Calculated properties

Substitutional indium on the silicon site (InSi) (site 4 of 4) in Ni3 Pd1 Si4 (space group Pm) (6.25% In) was studied in DFT (PBEsol), where its density of states within about 0.4 eV of the Fermi level equals 0.284 states/eV per atom.